With r2SCAN+D3(BJ), we obtain for C9H4BrN3S2 (P21/c) a m$_e$* of 5.06 m0.